DFT results

[DFT-r2SCAN] double perovskite LiLa2NbO6, +1% (001) biaxial strain, out-of-plane dimension fixed: softest optical mode frequency at q = 0 (negative if unstable) = 62.15 cm^-1, mean clamped-ion dielectric constant = 4.550, directionally averaged long-wavelength refractive index = 2.133
[DFT-HSE06] orthorhombic BaCaAg4Si4 in Cmmm, No. 65: softest optical mode frequency at q = 0 (negative if unstable) = 72.23 cm^-1
[DFT-PBEsol] tetragonal Fe2RuZn3 in P4/mmm, No. 123: softest optical mode frequency at q = 0 (negative if unstable) = 126.1 cm^-1
[DFT-r2SCAN] Rb2MgSiO4 in I-42m: softest optical mode frequency at q = 0 (negative if unstable) = -53.31 cm^-1